Within PBEsol ΔSCF on r2SCAN+rVV10 geometries, a C atom (in C3H9Si; bonded to 3 H and Si; one of 3 alike) of the adsorbed product of the step O-H* + SiMe3(NMe2) → O-SiMe3* + HNMe2 on hydroxyl-covered monoclinic HfO2(001) with a bridging OH density of 7.6 × 10¹⁴ cm⁻² (coverage = 0.95/nm2) (remark: its lab check passed, but had no case like this; the product may have lower forms) is found to have a BE(C 1s) relative to E_vac of the surface prior to adsorption (single-line experimental calibration) of 288.99 eV.
Within r2SCAN ΔSCF on r2SCAN+rVV10 geometries, a C atom (bonded to 3 H and C; C-C 1.49 Å; the lower in binding energy of 2 such; one of 2 alike) of gaseous pentamethylcyclopentadiene (C5Me5H) (free molecule) is found to have a binding energy Eb of the carbon 1s level with respect to the vacuum level on a scale anchored to one measured peak of 290.34 eV, a C 1s CLS relative to C coordinated to 4 H in an isolated CH4 molecule of -0.50 eV, an initial-state contribution to the C 1s core-level shift relative to C bonded to 4 H in gas-phase CH4 of 0.31 eV and a screening contribution to the C 1s binding energy shift with respect to C bound to 4 H atoms in gaseous CH4 of -0.81 eV.